Calculated properties

A surface Ti atom (bonded to 3 N, and to 3 O of the adsorbate; 0.1 Å above the adsorbate-free surface's top heavy atom) beside reacted RuO4 (split into Ru (on Ti) and 4 × O (on Ti)) on bare TiN(111), ending in Ti (coverage 1.08 per nm²) was studied in PBEsol ΔSCF on r2SCAN+rVV10 geometries (remark: its lab check passed, but had no case like this; other products may be lower), where its core-level Ti 2p3/2 binding-energy shift (relative to the substrate's own line) equals 0.52 eV. A surface Ti atom (bonded to 4 O, and to O of the adsorbate; 1.5 Å below the adsorbate-free surface's top heavy atom) beside the adsorbed product of the step OH* + tBuOH → OtBu* + H2O on hydroxylated anatase TiO2(001), with 4.7 terminal OH per nm² (coverage 0.78 per nm²) was studied in PBEsol ΔSCF on r2SCAN+rVV10 geometries (remark: the real surface's full reconstruction is left out; the product may have lower forms; less sure for a transition metal in a compound), where its core-level Ti 2p3/2 binding-energy shift (relative to the substrate's own line) equals -0.31 eV.